Calculated properties

crystal, system, theory, remark, result
"Si nitride Si-N bond cleavage by HF2⁻ (SiF3-NHSiH3 cluster, aqueous phase)", "3 added explicit waters, c(etchant) = 1 mol/L, along the associative path", PBE0-D3(BJ)/SMD//B3LYP-D4, this method missed its lab check; the change with temperature is unreliable; ωB97M-V's Si-N barriers are far below those from measured etch rates, "log10 k (Eyring, per bond, k in s⁻¹, 80 °C, 1 M etchant) 7.6"
Si cluster model SiH2(OH)-SiH2F undergoing Si-Si oxidation by aqueous peroxyacetic acid, multistep oxidation in 1 M etchant with 3 extra explicit solvent waters, PBE0-D3(BJ)/SMD//B3LYP-D4, this method missed its lab check; the change with temperature is unreliable, "log10 k (Eyring, per bond, k in s⁻¹, 80 °C, 1 M etchant) 3.6"
aqueous cleavage of the Si-H bond of Si(AsH2)(SiH3)(OH)-H (a cluster model of silicon with arsenic) by HF, "3 added explicit waters, c(etchant) = 1 mol/L, along the associative path", LC-ωPBE-D3(BJ)/SMD//B3LYP-D4, this method missed its lab check; the change with temperature is unreliable, "log10 k (Eyring, per bond, k in s⁻¹, 80 °C, 1 M etchant) 1.4"
oxidation of the Ge–Si bond in GeH2(SiH3)-SiH3 (a cluster model of SiGe) by aqueous H2O2 in the presence of NH3, "3 extra explicit H2O, preassociated etchant at 1 mol/L, multistep oxidation", ωB97M-V/C-PCM//B3LYP-D4, this method missed its lab check; the change with temperature is unreliable; the vibrations don't confirm a saddle; ωB97M-V's barriers for Ge and SiGe are far above those from measured etch rates, decadic logarithm of the Eyring–Polanyi rate per bond in s⁻¹ at 80 °C with the pre-formed etchant complex at 1 mol dm⁻³ -1.1
aqueous-phase scission of the silicon–nitrogen bond in Si(NH2)3-NHBH2 (a molecular model for SiBN) by the HF2⁻ ion, "3 added explicit waters, c(etchant) = 1 mol/L, along the associative path", PBE0-D3(BJ)/SMD//B3LYP-D4, "this method missed its lab check; the change with temperature is unreliable; probably overstates the barrier, as another protonated group would leave first; a lower path may exist; ωB97M-V's Si-N barriers are far below those from measured etch rates", "log10 k (Eyring, per bond, k in s⁻¹, 80 °C, 1 M etchant) -0.6"
aqueous cleavage of the Si-N bond of Si(OH)3-N(SiH3)2 (a cluster model of silicon nitride) by NH2OH (by its O), "3 added explicit waters, c(etchant) = 1 mol/L, along the associative path", PBE0-D3(BJ)/SMD//B3LYP-D4, this method missed its lab check; the change with temperature is unreliable; ωB97M-V's Si-N barriers are far below those from measured etch rates, "log10 k (Eyring, per bond, k in s⁻¹, 80 °C, 1 M etchant) -0.2"
aqueous cleavage of the Si-N bond of Si(OH)3-NH2 (a cluster model of silicon nitride) by water (helped by NH4⁺), "3 added explicit waters, c(etchant) = 1 mol/L, along the associative path", ωB97M-V/C-PCM//B3LYP-D4, this method missed its lab check; the change with temperature is unreliable; ωB97M-V's Si-N barriers are far below those from measured etch rates, "log10 k (Eyring, per bond, k in s⁻¹, 80 °C, 1 M etchant) 5.0"
"Si nitride Si-N bond cleavage by HF2⁻ (Si(NHSiH3)2(NH2)-NH2 cluster, aqueous phase)", "3 added explicit waters, c(etchant) = 1 mol/L, along the associative path", PBE0-D3(BJ)/SMD//B3LYP-D4, this method missed its lab check; the change with temperature is unreliable; ωB97M-V's Si-N barriers are far below those from measured etch rates, "log10 k (Eyring, per bond, k in s⁻¹, 80 °C, 1 M etchant) 5.6"
"aqueous cleavage of the Sn-O bond of Sn(OH)3-OGa(OH)2(H2O) (a cluster model of an oxide of In, Ga, Zn or Sn, such as IGZO or ITO) by H3PO4", "microsolvated by 3 extra waters, 1 mol/L etchant, metal binds the entering ligand first", PBE0-D3(BJ)/SMD//B3LYP-D4, "this method missed its lab check; the change with temperature is unreliable; rough, as its top isn't a saddle; the metal has fewer neighbors than in many solids, so may react far more easily than its film; the metal may hold too few waters; ωB97M-V's barriers on metals are below measured ones; forms with a further bridge, which can be much lower, were left out", "log10 k (Eyring, per bond, k in s⁻¹, 80 °C, 1 M etchant) 5.6; log10 k (Eyring, per bond, k in s⁻¹, 160 °C, 1 M etchant) 7.0"
aqueous reaction between the F⁻ anion and Si(CH2SiH3)2F-CH2SiH3 (a cluster analogue of SiC or SiCO) that breaks the Si–C linkage, "3 added explicit waters, c(etchant) = 1 mol/L, along the associative path", PBE0-D3(BJ)/SMD//B3LYP-D4, this method missed its lab check; the change with temperature is unreliable, "log10 k (Eyring, per bond, k in s⁻¹, 80 °C, 1 M etchant) -12.8"
wet-chemical oxidation of SiGe by aqueous peracetic acid as modeled at the Si-H bond of the Si(GeH3)(SiH3)(OH)-H cluster, multistep oxidation in 1 M etchant with 3 extra explicit solvent waters, r²SCAN-D4/SMD//B3LYP-D4, this method missed its lab check; the change with temperature is unreliable, "log10 k (Eyring, per bond, k in s⁻¹, 80 °C, 1 M etchant) 2.1"
aqueous cleavage of the Hf-O bond of Hf(OH)3-OZr(OH)3 (a cluster model of doped or mixed HfO2) by H2O2 (keeping its O-O bond), "microsolvated by 3 extra waters, 1 mol/L etchant, metal binds the entering ligand first", LC-ωPBE-D3(BJ)/SMD//B3LYP-D4, "this method missed its lab check; the change with temperature is unreliable; the metal has fewer neighbors than in many solids, so may react far more easily than its film; the metal may hold too few waters; ωB97M-V's barriers on metals are below measured ones; forms with a further bridge, which can be much lower, were left out", "log10 k (Eyring, per bond, k in s⁻¹, 80 °C, 1 M etchant) 4.5"
aqueous-phase Si–N bond cleavage by H2O in the silicon nitride model cluster Si(NH2)2F-NHSiH3, "no further explicit waters, etchant at 1 mol/L, associative path", r²SCAN-D4/SMD//B3LYP-D4, "this method missed its lab check; the change with temperature is unreliable; probably overstates the barrier, as another protonated group would leave first; ωB97M-V's Si-N barriers are far below those from measured etch rates", lg(k/s⁻¹) per bond from Eyring theory in pure H2O at 80 °C -2.5; lg(k/s⁻¹) per bond from Eyring theory in pure H2O at 160 °C 0.3
aqueous-phase Si–Si bond scission by water (aided by NH3) in the Si(OH)3-SiH3 cluster model of Si, "3 added explicit waters, c(etchant) = 1 mol/L, along the associative path", ωB97M-V/C-PCM//B3LYP-D4, this method missed its lab check; the change with temperature is unreliable, "log10 k (Eyring, per bond, k in s⁻¹, 80 °C, 1 M etchant) 1.2"
the aqueous cleavage of the In-O bond of InF2(H2O)-OIn(OH)2(H2O) (a cluster model of In2O3) by F⁻, "3 further explicit waters, etchant at 1 mol/L, a path on which the metal first binds the new group", LC-ωPBE-D3(BJ)/SMD//B3LYP-D4, "this method missed its lab check; the change with temperature is unreliable; the metal has fewer neighbors than in many solids, so may react far more easily than its film; the metal may hold too few waters; ωB97M-V's barriers on metals are below measured ones; forms with a further bridge, which can be much lower, were left out", "log10 k (Eyring, per bond, k in s⁻¹, 80 °C, 1 M etchant) 5.1"
B-O cleavage by aqueous HF2⁻ etchant in a B(OH)2-OSi(OH)3 cluster model of BSG (borosilicate glass), "3 added explicit waters, c(etchant) = 1 mol/L, along the associative path", LC-ωPBE-D3(BJ)/SMD//B3LYP-D4, this method missed its lab check; the change with temperature is unreliable; a lower path may exist, "log10 k (Eyring, per bond, k in s⁻¹, 80 °C, 1 M etchant) 5.0"
"aqueous cleavage of the Zn-O bond of Zn(OH)(H2O)2-OSn(OH)3 (a cluster model of an oxide of In, Ga, Zn or Sn, such as IGZO or ITO) by water", "microsolvated by 3 additional waters, hydrolysis in pure water", LC-ωPBE-D3(BJ)/SMD//B3LYP-D4, "this method missed its lab check; the change with temperature is unreliable; the metal has fewer neighbors than in many solids, so may react far more easily than its film; the metal may hold too few waters; ωB97M-V's barriers on metals are below measured ones; forms with a further bridge, which can be much lower, were left out", lg(k/s⁻¹) per bond from Eyring theory in pure H2O at 80 °C 8.5; lg(k/s⁻¹) per bond from Eyring theory in pure H2O at 160 °C 9.2
aqueous-phase scission of the gallium–arsenic bond in GaCl2(H2O)-AsH2 (a molecular model for GaAs) by the OH⁻ ion, "explicit solvation by 3 extra waters, 1 molar etchant, hydrolytic mechanism", ωB97M-V/C-PCM//B3LYP-D4, "this method missed its lab check; the change with temperature is unreliable; the metal has fewer neighbors than in many solids, so may react far more easily than its film; the metal may hold too few waters; ωB97M-V's barriers on metals are below measured ones", "log10 k (Eyring, per bond, k in s⁻¹, 80 °C, 1 M etchant) -1.8"
OH⁻-induced Si–Si cleavage of SiH2(OH)-SiH3 in water (cluster model for Si), "3 added explicit waters, c(etchant) = 1 mol/L, along the associative path", PBE0-D3(BJ)/SMD//B3LYP-D4, this method missed its lab check; the change with temperature is unreliable, "log10 k (Eyring, per bond, k in s⁻¹, 80 °C, 1 M etchant) 4.8"
aqueous reaction between the F⁻ anion and SiF3-CH2SiH3 (a cluster analogue of SiC or SiCO) that breaks the Si–C linkage, "3 added explicit waters, c(etchant) = 1 mol/L, along the associative path", DLPNO-CCSD(T)/CBS//B3LYP-D4 plus ωB97M-V/SMD solvation, this method missed its lab check; the change with temperature is unreliable, "log10 k (Eyring, per bond, k in s⁻¹, 80 °C, 1 M etchant) -6.9"
"SiF3–CH3 + HF (aqueous Si–C cleavage, low-k organosilicate cluster model)", "no further explicit waters, etchant at 1 mol/L, direct path with no adduct", PBE0-D3(BJ)/SMD//B3LYP-D4, this method missed its lab check; the change with temperature is unreliable, "log10 k (Eyring, per bond, k in s⁻¹, 80 °C, 1 M etchant) -12.3"
HF attack on a Si(OSiH3)(OH)2-OSiH3 cluster representing SiO2 with Si–O bond rupture in aqueous medium, "4 added explicit waters, c(etchant) = 1 mol/L, along the associative path", LC-ωPBE-D3(BJ)/SMD//B3LYP-D4, this method missed its lab check; the change with temperature is unreliable, "log10 k (Eyring, per bond, k in s⁻¹, 80 °C, 1 M etchant) 1.5"
wet chemical oxidation of the Ge-Si bond in SiGe (cluster model GeH(SiH3)F-SiH3) by aqueous H2O2, multistep oxidation in 1 M etchant with 3 extra explicit solvent waters, LC-ωPBE-D3(BJ)/SMD//B3LYP-D4, this method missed its lab check; the change with temperature is unreliable; ωB97M-V's barriers for Ge and SiGe are far above those from measured etch rates, "log10 k (Eyring, per bond, k in s⁻¹, 80 °C, 1 M etchant) -7.5"
aqueous-phase hydrolysis of the Si-N linkage by H3O⁺ in the Si(OH)3-NHBH2 cluster representing SiBN, "3 added explicit waters, c(etchant) = 1 mol/L, along the associative path", DLPNO-CCSD(T)/CBS//B3LYP-D4 plus ωB97M-V/SMD solvation, "this method missed its lab check; the change with temperature is unreliable; probably too high, as the hydronium must stay beside the bond; ωB97M-V's Si-N barriers are far below those from measured etch rates", "log10 k (Eyring, per bond, k in s⁻¹, 80 °C, 1 M etchant) -1.9; log10 k (Eyring, per bond, k in s⁻¹, 160 °C, 1 M etchant) -0.7"